Nb2PdSe2S4 (C2/m) / r2SCAN+rVV10 / highest phonon frequency ω_max: 384 cm-1 / average phonon wavenumber: 220 cm-1 / ΘD from the first moment of the phonon DOS: 422 K / maximum phonon gap width Δω_max: 0 cm-1 / vibrational energy at 0 K: 40.9 meV atom⁻¹ / constant-volume specific heat capacity at 298 K: 0.349 kJ/(kg K)
Ba2Sn3O8 (C2/m, no. 12) / r2SCAN meta-GGA / highest phonon frequency ω_max: 634 cm-1 / maximum ωLO(Γ): 634 cm-1 / average phonon wavenumber: 320 cm-1 / ΘD from the first moment of the phonon DOS: 615 K / maximum phonon gap width Δω_max: 0 cm-1 / vibrational energy at 0 K: 59.6 meV atom⁻¹
Mg2V2O7 (P-1) / r2SCAN meta-GGA / highest phonon frequency ω_max: 1052 cm-1 / maximum ωLO(Γ): 1051 cm-1 / average phonon wavenumber: 412 cm-1 / ΘD from the first moment of the phonon DOS: 790 K / maximum phonon gap width Δω_max: 126 cm-1 / vibrational energy at 0 K: 76.6 meV atom⁻¹
CsNa3Li12Ge4O16 (I4/m, no. 87) / r2SCAN meta-GGA / highest phonon frequency ω_max: 831 cm-1 / maximum ωLO(Γ): 831 cm-1 / average phonon wavenumber: 373 cm-1 / ΘD from the first moment of the phonon DOS: 716 K / maximum phonon gap width Δω_max: 112 cm-1 / vibrational energy at 0 K: 69.5 meV atom⁻¹
Al(OH)2Br·2H2O (C2/c, no. 15) / r2SCAN+rVV10 / highest phonon frequency ω_max: 3756 cm-1 / maximum ωLO(Γ): 3755 cm-1 / average phonon wavenumber: 1015 cm-1 / ΘD from the first moment of the phonon DOS: 1947 K / maximum phonon gap width Δω_max: 1753 cm-1 / vibrational energy at 0 K: 188.8 meV atom⁻¹
ScNiGe (Pnma, no. 62) / r2SCAN meta-GGA / highest phonon frequency ω_max: 293 cm-1 / average phonon wavenumber: 185 cm-1 / ΘD from the first moment of the phonon DOS: 354 K / maximum phonon gap width Δω_max: 0 cm-1 / vibrational energy at 0 K: 34.3 meV atom⁻¹ / constant-volume specific heat capacity at 298 K: 0.395 kJ/(kg K)
TaFeGe (Pnma, no. 62) / r2SCAN meta-GGA / highest phonon frequency ω_max: 319 cm-1 / average phonon wavenumber: 185 cm-1 / ΘD from the first moment of the phonon DOS: 356 K / maximum phonon gap width Δω_max: 0 cm-1 / vibrational energy at 0 K: 34.5 meV atom⁻¹ / constant-volume specific heat capacity at 298 K: 0.224 kJ/(kg K)
Ba2ZnSb2 (Cmc2_1, no. 36) / r2SCAN+rVV10 / highest phonon frequency ω_max: 163 cm-1 / maximum ωLO(Γ): 163 cm-1 / average phonon wavenumber: 94 cm-1 / ΘD from the first moment of the phonon DOS: 180 K / maximum phonon gap width Δω_max: 0 cm-1 / vibrational energy at 0 K: 17.5 meV atom⁻¹